Calculated properties

HSE06 hybrid DFT predicts that Cd1 Cl3 Cs2 F1 [Immm] has a calculated band gap of 4.94 eV.